Simulation summary

At the DFT (r2SCAN) level, an O atom (neighbours Ga at 1.86 Å (which has 4 O), Zn at 2.01 Å (3 O), Zn at 2.05 Å (4 O), Zn at 2.15 Å (4 O); 2.57 Å from the defect) at an O vacancy holding one H (charge -1; as H on metal; the missing O was bonded to 1 Ga and 3 Zn; nearest metals Zn at 1.5 Å, Zn at 1.6 Å, Zn at 1.8 Å, Zn at 2.0 Å and Zn at 3.3 Å) in Ga-Zn-O in the amorphous phase (Ga:Zn at. ratio 1:2) (remark: such values missed their lab check; a learned potential made the glass; metals trap two of the electrons, and in HSE06 such forms are almost never as stable as charge +1) shows an electric quadrupole coupling constant C_Q of the O-17 nucleus of -2.52 MHz and an asymmetry η$_{Q}$ of the quadrupole coupling tensor of 0.22. According to HSE06 on r2SCAN geometries, an O atom (bonded to 3 In and 1 Zn; 2.46 Å from the defect) at an O vacancy holding one H (charge -1; as H on metal; the missing O was bonded to 2 In and 1 Zn; nearest metals In at 2.0 Å, In at 2.1 Å, Zn at 2.4 Å, Ga at 2.8 Å and Ga at 2.9 Å) in InGaZnO$_{4}$ (amorphous) (remark: such values missed their lab check; a learned potential made the glass; metals trap two of the electrons, and in HSE06 such forms are almost never as stable as charge +1) has an electric quadrupole coupling constant C_Q of the O-17 nucleus of -2.80 MHz. According to HSE06 on r2SCAN geometries, an O atom (bonded to 3 In; 2.40 Å from the defect) at interstitial H (charge +1; as a hydroxyl; nearest metals In at 2.6 Å, In at 2.6 Å, In at 2.8 Å, In at 2.8 Å and In at 3.5 Å) in In$_{2}$O$_{3}$ (amorphous) (remark: such values missed their lab check; a learned potential made the glass) has an electric quadrupole coupling constant C_Q of the O-17 nucleus of 3.60 MHz. According to LAK on r2SCAN geometries, an O atom (bonded to 2 Ga and 1 Zn; to 1 In, 2 Ga and 1 Zn without the defect; 3.93 Å from the defect) at interstitial H (charge +1; as a hydroxyl; nearest metals Ga at 2.3 Å, Zn at 2.4 Å, Ga at 2.7 Å, Zn at 2.9 Å and Ga at 3.6 Å) in a-In–Ga–Zn–O with cation ratio In:Ga:Zn = 1:1:2 (remark: such values missed their lab check; a learned potential made the glass; the sign means little, as η is near 1) has an electric quadrupole coupling constant C_Q of the O-17 nucleus of -4.03 MHz. At the HSE06 on r2SCAN geometries level, an O atom (bonded to 4 Zn; 3.06 Å from the defect) at an O vacancy holding one H (charge +1; as H on metal; the missing O was bonded to 4 Zn; nearest metals Zn at 1.9 Å, Zn at 2.1 Å, Zn at 2.4 Å, Zn at 2.8 Å and Zn at 2.9 Å) in a-In–Ga–Zn–O with cation ratio In:Ga:Zn = 1:1:4 (remark: such values missed their lab check; a learned potential made the glass) shows an electric quadrupole coupling constant C_Q of the O-17 nucleus of -1.13 MHz. According to LAK on r2SCAN geometries, an O atom (bonded to 2 In and 2 Zn; 2.49 Å from the defect) at an O vacancy (charge +2; the missing O was bonded to 2 In and 2 Zn; nearest metals In at 2.4 Å, Zn at 2.5 Å, Zn at 2.5 Å, In at 2.7 Å and Zn at 3.0 Å) in a-In–Ga–Zn–O with cation ratio In:Ga:Zn = 5:1:3 (remark: such values missed their lab check; a learned potential made the glass) has an electric quadrupole coupling constant C_Q of the O-17 nucleus of -2.27 MHz. According to DFT (r2SCAN), an O atom (bonded to 2 In, 1 Ga and 1 Zn; 2.54 Å from the defect) at an O vacancy holding one H (charge -1; as H on metal; the missing O was bonded to 1 In, 1 Ga and 2 Zn; nearest metals Zn at 1.6 Å, In at 2.0 Å, In at 2.2 Å, Zn at 2.3 Å and Ga at 3.0 Å) in a-In–Ga–Zn–O with cation ratio In:Ga:Zn = 4:2:3 (remark: such values missed their lab check; a learned potential made the glass; it may ionize in a larger cell; metals trap two of the electrons, and in HSE06 such forms are almost never as stable as charge +1) has an electric quadrupole coupling constant C_Q of the O-17 nucleus of 2.57 MHz and an asymmetry η$_{Q}$ of the quadrupole coupling tensor of 0.59. At the LAK on r2SCAN geometries level, an O atom (bonded to 3 In and 1 Zn at 2.00 to 2.61 Å) in a-In–Ga–Zn–O with cation ratio In:Ga:Zn = 2:1:2 (quenched structure 3, no defects) (remark: such values missed their lab check; a learned potential made the glass) shows an electric quadrupole coupling constant C_Q of the O-17 nucleus of 2.96 MHz. At the LAK on r2SCAN geometries level, an O atom (bonded to 3 Ga; 2.68 Å from the defect) at interstitial H (charge -1; as H on metal; nearest metals Ga at 1.5 Å, Ga at 2.8 Å, Ga at 3.1 Å, Ga at 3.3 Å and In at 3.4 Å) in In-Ga-O in the amorphous phase (In:Ga at. ratio 1:5) (remark: such values missed their lab check; a learned potential made the glass; usually not the lowest form at this charge) shows an electric quadrupole coupling constant C_Q of the O-17 nucleus of 4.81 MHz. At the LAK on r2SCAN geometries level, an O atom (bonded to 1 In and 2 Ga; 3.44 Å from the defect) at an O vacancy holding one H (charge -1; as H on metal; the missing O was bonded to 1 In and 2 Ga; nearest metals Ga at 1.7 Å, Ga at 1.9 Å, In at 2.0 Å, In at 3.2 Å and Ga at 3.2 Å) in In-Ga-O in the amorphous phase (In:Ga at. ratio 3:1) (remark: such values missed their lab check; a learned potential made the glass; it may ionize in a larger cell; metals trap two of the electrons, and in HSE06 such forms are almost never as stable as charge +1) shows an electric quadrupole coupling constant C_Q of the O-17 nucleus of 5.67 MHz. According to HSE06 on r2SCAN geometries, an O atom (bonded to 3 In and 1 Zn; 3.93 Å from the defect) at interstitial H (charge -1; as a hydroxyl; nearest metals In at 2.5 Å, Zn at 2.7 Å, In at 2.7 Å, In at 2.8 Å and Zn at 3.1 Å) in a-In–Ga–Zn–O with cation ratio In:Ga:Zn = 3:1:1 (remark: such values missed their lab check; a learned potential made the glass; it may ionize in a larger cell; metals trap two of the electrons, and in HSE06 such forms are almost never as stable as charge +1; the sign means little, as η is near 1) has an electric quadrupole coupling constant C_Q of the O-17 nucleus of 2.17 MHz. According to LAK on r2SCAN geometries, an O atom (bonded to 2 In and 2 Zn at 1.92 to 2.43 Å) in a-In–Ga–Zn–O with cation ratio In:Ga:Zn = 10:1:1 (quenched structure 2, no defects) (remark: such values missed their lab check; a learned potential made the glass) has an electric quadrupole coupling constant C_Q of the O-17 nucleus of 2.73 MHz. According to DFT (r2SCAN), an O atom (bonded to 1 In, 1 Ga and 1 Zn; 3.26 Å from the defect) at an O vacancy (charge 0; the missing O was bonded to 1 In and 2 Ga; nearest metals Ga at 1.5 Å, Ga at 1.6 Å, In at 2.7 Å, Zn at 3.3 Å and In at 3.5 Å) in a-In–Ga–Zn–O with cation ratio In:Ga:Zn = 1:3:2 (remark: such values missed their lab check; a learned potential made the glass) has an electric quadrupole coupling constant C_Q of the O-17 nucleus of 4.77 MHz and an asymmetry η$_{Q}$ of the quadrupole coupling tensor of 0.63. According to HSE06 on r2SCAN geometries, an O atom (bonded to 1 In, 1 Ga and 2 Zn; 3.59 Å from the defect) at interstitial H (charge -1; as H on metal; nearest metals In at 1.8 Å, In at 2.5 Å, In at 2.9 Å, Zn at 3.3 Å and Zn at 3.5 Å) in a-In–Ga–Zn–O with cation ratio In:Ga:Zn = 4:1:1 (remark: such values missed their lab check; a learned potential made the glass; usually not the lowest form at this charge; includes a lasting rearrangement of the glass) has an electric quadrupole coupling constant C_Q of the O-17 nucleus of 3.04 MHz. According to LAK on r2SCAN geometries, an O atom (bonded to 3 Ga at 1.85 to 1.97 Å) in amorphous In-Ga-Zn oxide (In:Ga:Zn = 1:4:1) (defect-free, quenched sample 2) (remark: such values missed their lab check; a learned potential made the glass) has an electric quadrupole coupling constant C_Q of the O-17 nucleus of 5.18 MHz. According to DFT (r2SCAN), an O atom (bonded to 3 Ga; 2.72 Å from the defect) at interstitial H (charge -1; as H on metal; nearest metals Ga at 1.6 Å, Ga at 2.4 Å, Ga at 2.7 Å, Ga at 2.8 Å and Zn at 3.4 Å) in a-In–Ga–Zn–O with cation ratio In:Ga:Zn = 1:2:1 (remark: such values missed their lab check; a learned potential made the glass; usually not the lowest form at this charge) has an electric quadrupole coupling constant C_Q of the O-17 nucleus of 5.24 MHz and an asymmetry η$_{Q}$ of the quadrupole coupling tensor of 0.32. At the DFT (r2SCAN) level, an O atom (bonded to 1 In and 2 Zn; 2.93 Å from the defect) at an O vacancy holding one H (charge -1; as H on metal; the missing O was bonded to 2 In and 1 Zn; nearest metals In at 1.9 Å, Zn at 2.1 Å, In at 2.2 Å, In at 3.2 Å and Zn at 3.6 Å) in amorphous In-Zn oxide (In:Zn = 1:1) (remark: such values missed their lab check; a learned potential made the glass; the structure isn't a minimum in HSE06; it may ionize in a larger cell; metals trap two of the electrons, and in HSE06 such forms are almost never as stable as charge +1) shows an electric quadrupole coupling constant C_Q of the O-17 nucleus of 4.29 MHz and an asymmetry η$_{Q}$ of the quadrupole coupling tensor of 0.66. At the LAK on r2SCAN geometries level, an O atom (bonded to 4 Zn; 2.78 Å from the defect) at an O vacancy holding two H (charge 0; as two H on metals; the missing O was bonded to 2 In and 2 Zn; nearest metals Zn at 1.9 Å, In at 2.1 Å, In at 2.2 Å, Zn at 3.0 Å and Zn at 3.3 Å) in In-Zn-O in the amorphous phase (In:Zn at. ratio 1:2) (remark: such values missed their lab check; a learned potential made the glass; the sign means little, as η is near 1) shows an electric quadrupole coupling constant C_Q of the O-17 nucleus of -1.21 MHz.